Computed values

Task: estimate the Tersoff (force field) result for SiGe (Pmna) (-1% biaxial strain in the (001) plane).
Answer: lowest ω_opt(Γ) (< 0 if imaginary) 119.3 cm^-1